With r2SCAN+U, we obtain for CsCoGeO4 (Pna21) a computed min. direct gap of 1.75 eV. Calculations on CsNbTeO6(112) surface (P4122) with r²SCAN yield a surface energy γ of 1.08 J/m². Calculations on ScGaO3 (C2/m) with HSE yield a computed min. direct gap of 5.33 eV. As measured, ZnSiP2 (I-42d) has a hole mass of 0.4 m_e. With HSE06 with spin-orbit coupling where it matters, averaged at 300 K, we obtain for chalcopyrite ZnSiP2 (I-42d) an average effective mass of holes with the HSE06 hybrid functional of 0.48 m₀. When AgInS2 (I-42d) is measured, the band gap is 1.9 eV (chalcopyrite, 298 K, low-temperature form). With PBE0, we obtain for chalcopyrite AgInS2 a computed band gap Eg of 2.17 eV. Calculations on AlSbSiO6(110) surface (P42nm) with r²SCAN yield an IP of 7.95 eV. Calculations on CaHg2Cd2O4(OH)Cl (C2/m) with HSE06+D3 yield a V/N of 16.1 Å³/atom. Calculations on Ni29Al5P5(001) surface (Pmmm) with r²SCAN yield a surface energy γ of 1.88 J/m².